## Mg₃Cu₂In [P4/mmm]
TM results
atomic volume: 17.2 Å3/atom